LaPdCuGa (space group R3m); GGA-PBEsol; lowest zone-center optical phonon frequency (negative if imaginary) 69.49 cm^-1
MgMoN2 (space group R-3m), constrained to the MgTiN2 lattice; r²SCAN; bulk elastic modulus 254 GPa
Al2CoRh (space group Fm-3m); GGA-PBEsol; ΔHf -0.83 eV per atom
Y5Cu4Ga (space group P4/mmm), +1.2% uniaxial strain along [001]; r²SCAN; average strain perpendicular to the loading direction -0.332 %
LiMg7 (space group P-6m2); vdW-DF2; atomic volume 22.3 Å³ per atom
CdHgZn4Se6 (space group P3m1); PBEsol+D3(BJ); atomic volume 23.6 Å³ per atom
AuNb8 (space group I4/mmm), -2% equibiaxial strain in (001); r²SCAN; cell length a 9.544 Å; c 3.480 Å; density 9.850 g cm⁻³; mean nearest-neighbour (NN) spacing 2.826 Å; minimum first-shell distance around Nb 2.812 Å; maximum first-shell Nb–neighbour separation r_max 3.480 Å
ScSi2Ti3 (space group Fmm2); PET-OMat-S (machine-learned potential); lowest zone-center optical phonon frequency (negative if imaginary) 156.7 cm^-1
ordered PbGe2Se0.5Te2.5 (space group C2/m); HSE; calculated min. direct gap 0.584 eV
Sr2HfPtO6 (space group C2/m), at 10 GPa; SOGGA; calculated min. direct gap 1.980 eV
C28H30O2S2 (space group P-1), P = 1.5 GPa; rVV10 (remark: doubtful: the cell isn't fully relaxed); reciprocal of the direction-averaged inverse hole effective mass 1.783 m₀
F3I (space group P-1); r²SCAN (remark: doubtful: it includes the strain energy of another functional's geometry); ΔHf -1.49 eV per atom
CInYb3 (space group Pm-3m), -0.5% uniaxial deformation along [111]; CHGNet 0.3.0 (machine-learned potential); strain energy per atom 0.086 meV atom⁻¹; applied uniaxial stress (σ > 0 for tension) -0.218 GPa
BaKP (space group F-43m); GGA-PBEsol (remark: doubtful); average high-frequency dielectric constant 6.182; long-wavelength index of refraction (isotropic average) 2.486
hexagonal Si2W, +1% uniaxial deformation along [0001]; SCAN; median of the energy distribution of optical transitions 3.569 eV; strain energy per atom 1.409 meV atom⁻¹; applied uniaxial stress (σ > 0 for tension) 3.436 GPa
Mo3Nb4Ni2 (space group P-3m1), [1-100] axis strained by -2.25%, remaining dimensions unchanged; HISS; mean density of states in a window of roughly ±0.2 eV centred on EF 0.569 states/eV per atom; strain energy per atom 9.046 meV atom⁻¹; applied uniaxial stress (σ > 0 for tension) -8.506 GPa
Hf2SSe5Ti (space group P3m1), +1.5% equibiaxial strain in (0001); r²SCAN; calculated min. direct gap 0.433 eV
BiI4Te2 (space group P-1); PBEsol+D3(BJ); calculated min. direct gap 0.871 eV
F5H2NTe (space group P21); M05; calculated min. direct gap 5.647 eV
Cs4IrS4 (space group C2/m), -1.5% uniaxial deformation along [100]; revPBE0 (remark: not the ground state); total magnetic moment per atom 0.33 μB/atom
LaGaTeSe (space group Pm); r²SCAN; CBM effective mass 0.48 m₀
ordered Sn0.25Ge0.75 (space group P-4m2); GFN1-xTB (tight binding) (remark: without LO-TO splitting); maximum zone-center phonon frequency (no LO-TO splitting) 232 cm^-1
MgNi2O4 (space group Cmcm), constrained to the MgTi2O4 lattice; r²SCAN; total magnetic moment per atom 0.29 μB/atom
LaNiRhSbSn (space group P4/nmm), -3% equibiaxial strain in (100); r²SCAN; mean density of states in a window of roughly ±0.2 eV centred on EF 0.607 states/eV per atom; strain energy per atom 25.93 meV atom⁻¹; ⟨σ∥⟩ (tension positive) -6.919 GPa